Simulation summary

r2SCAN+SOC gives a (001) slab of Mo2 Ta5 [#12] (7.2-Å-thick slab) (remark: doubtful: it includes the strain energy of another functional's geometry) a surface energy of 3.22 J/m².
MACE-MPA-0 (machine-learned potential) gives a (110) slab of Mn3 Ni5 Pt2 [#47] (4.2-Å-thick slab) a surface energy of 1.47 J/m².
r2SCAN0 predicts that N2 Pt1 [#205] has a theoretical widest gap near the Fermi level of 3.201 eV and a theoretical gap between filled and empty levels of 3.201 eV.
DFT-LDA gives V2MoCr [Fm-3m] a density of states within about 0.4 eV of the Fermi level of 0.983 states/eV per atom.
DFT (PBEsol) predicts that Au at the Pt position (Au_Pt) in As4 Ba3 Pt1 [#12] (1-in-5 replacement) has a theoretical gap between filled and empty levels of 0.000 eV.
hybrid DFT (HSE06) gives Fe at the Ru position (Fe_Ru) in H4 Mg2 Ru1 [#63] (1-in-8 replacement) a theoretical widest gap near the Fermi level of 1.669 eV and a theoretical gap between filled and empty levels of 1.669 eV.
DD-r2SCANH predicts that a neutral vacancy on the Cl sublattice (V_Cl) in As2 Cl2 Hg3 [#2] (35-atom supercell) (remark: doubtful) has a theoretical widest gap near the Fermi level of 1.226 eV.
DFT (r2SCAN) gives a (101̄0) slab of Ca3 Ga3 Ge2 Mn1 [#189] (6.0-Å-thick slab) a work function of 3.20 eV.
r2SCAN50 gives N at the As position (N_As) in SC16 GaAs [#205] (1-in-16 replacement) a theoretical widest gap near the Fermi level of 1.742 eV and a theoretical gap between filled and empty levels of 1.742 eV. Experimentally, undoped GaAs (F-43m) has a band gap of 1.43 eV (bulk).
hybrid DFT (HSE06) predicts that a (112̄0) slab of Cs2 O6 Pd1 Te1 [#164] (6.4-Å-thick slab) has a theoretical smallest direct gap of 4.012 eV.
DFT-LDA predicts that a (100) slab of Cs2 Sn1 Te4 Zn1 [#121] (18.0-Å-thick slab) has an electron affinity of 4.28 eV.
optPBE-vdW gives Cr1 O6 Os1 Tl1 [#149] (remark: doubtful: the moment doesn't fit the electron count, so bands are partly filled on this k-mesh) a largest spin moment on one atom of 1.958 μB.
DFT (PBEsol) predicts that I at the S position (I_S) in C1 S1 V2 [#166] (1-in-7 replacement) has a density of states within about 0.4 eV of the Fermi level of 0.698 states/eV per atom.
WC predicts that ilmenite-type ZnGeO₃ [#148] has a theoretical widest gap near the Fermi level of 2.463 eV and a theoretical gap between filled and empty levels of 2.463 eV.
DFT (r2SCAN) gives In at the Cu position (In_Cu) (site 3 of 3) in eta2-AlCu (1-in-15 replacement) a lattice constant a of 12.14 Å, a lattice constant b of 4.094 Å, a lattice constant c of 6.971 Å, a mean distance from the doped site to its 11 nearest neighbours of 2.742 Å and a change in volume per atom of 3.681 %.
PET-OMat-S (machine-learned potential) predicts that a neutral vacancy on the As sublattice (V_As) (site 2 of 3) in Al3 As3 In1 P1 [#156] (32-atom host supercell, chemical potentials taken from the elemental phases) has a formation energy of 3.70 eV.
hybrid DFT (HSE06) predicts that a neutral Zr vacancy (14-fold site) in Zr6MnSn2 [P-62m] (27-atom cell, from the pure elements) (remark: doubtful: it includes the strain energy of another functional's geometry) has a formation energy of 2.95 eV.
DFT (PBEsol) gives the (110) surface of MgTbNi [Cmcm] (10.4 Å film) a work function of 2.84 eV.
DFT (PBEsol) gives a neutral F interstitial defect (Fᵢ) in Hg1 Mg2 S4 Zn1 [#156] (32-atom supercell) (remark: doubtful: the moment doesn't fit the electron count, so bands are partly filled on this k-mesh) a net spin moment of the cell of 0.542 μB and a largest spin moment on one atom of 0.078 μB.
HSE12 predicts that SrMgPdGe2 [I-4m2] has a density of states within about 0.4 eV of the Fermi level of 0.263 states/eV per atom.
DFT (r2SCAN) gives Al1 Cu2 Se2 Te1 [#8] a lattice constant a of 6.902 Å, a lattice constant b of 11.92 Å and a lattice constant c of 6.695 Å.
DFT (PBEsol) gives the (10-10) surface of Sr2PtSn6 [P-3m1] (11.6 Å film) (remark: doubtful) a density of states within about 0.2 eV of the Fermi level of 0.403 states/eV per atom.
DFT (r2SCAN) predicts that neutral interstitial N (Nᵢ) in Al1 Ga5 N6 [#21] (24-atom supercell) (remark: doubtful) has a theoretical widest gap near the Fermi level of 1.010 eV.
r2SCAN+rVV10 predicts that a neutral Li vacancy in Li2VF6 [P42/mnm] (36-atom cell) has a net spin moment of the cell of 3 μB and a largest spin moment on one atom of 0.833 μB.
DFT (r2SCAN) gives Al4 Co1 Ni3 [#12] a density of states within about 0.4 eV of the Fermi level of 0.366 states/eV per atom, a spin polarisation near the Fermi level of -12.44 % and a largest spin moment on one atom of 1.069 μB.
B1WC gives Cd3 Mg1 Te4 [#38] a theoretical widest gap near the Fermi level of 1.829 eV and a theoretical gap between filled and empty levels of 1.829 eV.
DFT (PBEsol) predicts that the (110) surface of RuPdGa2 [Fm-3m] (4.3 Å film) has a work function of 4.72 eV.
hybrid DFT (HSE06) gives a (010) slab of O8 Ti1 Zr3 [#65] (10.2-Å-thick slab) an electron affinity of 4.44 eV.
DFT (r2SCAN) gives a (001) slab of Cs2 F4 V1 [#139] (7.3-Å-thick slab) (remark: not the ground state) a magnetic moment of 0.43 μB per atom.
optB88-vdW gives Al at the Ge position (Al_Ge) in Au1 Ca1 Ge1 Y1 [#216] (1-in-8 replacement) (remark: doubtful: it includes the strain energy of another functional's geometry) a substitution energy of 0.61 eV.
DFT (r2SCAN) predicts that Al1 Ga3 Ni3 Pd1 [#146] has a density of states within about 0.4 eV of the Fermi level of 0.346 states/eV per atom.
DFT (r2SCAN) gives Rh5Si3 [Pbam] a density of states within about 0.4 eV of the Fermi level of 0.451 states/eV per atom.